DFT results

Compound & Symmetry & System & Method & Remark & Result \\
\hline
CdTi2Mo & P4/mmm & on the lattice of MgTi2Mo & DFT-r2SCAN & - & ρ0 × λ (∥ c) 12.16 10⁻¹⁶ Ω m² \\
La5Te & P4/mmm & on the lattice of Y5Te & DFT-PBEsol & - & ρ0 × λ (∥ c) 15.28 10⁻¹⁶ Ω m² \\
RuIrCu & P4/nmm & - & DFT-r2SCAN & - & ρ0 × λ (∥ c) 12.31 10⁻¹⁶ Ω m² \\
indium metal & R3̄m & - & DFT-r2SCAN & - & ρ0 × λ (∥ c) 7.064 10⁻¹⁶ Ω m²; ΔE (vs. I4/mmm phase) 15.08 meV atom⁻¹ \\
NbGa₃ & I4/mmm & - & DFT-r2SCAN & - & ρ0 × λ (∥ c) 42.94 10⁻¹⁶ Ω m² \\
delta′-niobium mononitride & P6₃/mmc & - & DFT-PBEsol & - & ρ0 × λ (∥ c) 16.08 10⁻¹⁶ Ω m² \\
Ru₂CuAl₃ & P3m1 & - & DFT-PBEsol & doubtful & ρ0 × λ (∥ c) 84.88 10⁻¹⁶ Ω m² \\
Pd₂AuSn₂ & P3m1 & - & DFT-r2SCAN & - & ρ0 × λ (∥ c) 23.00 10⁻¹⁶ Ω m² \\
SrPdGa3 & I4mm & - & DFT-r2SCAN & - & ρ0 × λ (∥ c) 15.69 10⁻¹⁶ Ω m² \\
Y₂Al₂Se & R3̄m & - & DFT-PBEsol & - & ρ0 × λ (∥ c) 38.70 10⁻¹⁶ Ω m²; Voigt-Reuss-Hill Poisson ratio ν_VRH 0.231; polycrystalline longitudinal sound velocity 5.492 km/s; speed of sound (shear waves, polycrystal) 3.248 km/s; ΘD (elastic) 380.3 K \\
Hf₂SiAs₃ & P4̄m2 & - & DFT-PBEsol & doubtful & ρ0 × λ (∥ c) 51.35 10⁻¹⁶ Ω m² \\
La2NCl & R-3m & - & DFT-PBEsol & doubtful: two programs disagree under PBEsol & ρ0 × λ (∥ c) 154.5 10⁻¹⁶ Ω m² \\
Mg₂Y₃Ag & P4/mmm & with the lattice vectors of Mg₂Sc₃Ag & DFT-r2SCAN & - & ρ0 × λ (∥ c) 25.34 10⁻¹⁶ Ω m² \\
Rh₃Zn & P4/mmm & - & DFT-r2SCAN & - & ρ0 × λ (∥ c) 9.761 10⁻¹⁶ Ω m² \\
MgCoNi₂C & P4/mmm & - & DFT-r2SCAN & - & ρ0 × λ (∥ c) 9.279 10⁻¹⁶ Ω m² \\
SrMg₂InZn & I4mm & with the lattice vectors of SrMg₂InSn & DFT-PBEsol & - & ρ0 × λ (∥ c) 12.01 10⁻¹⁶ Ω m² \\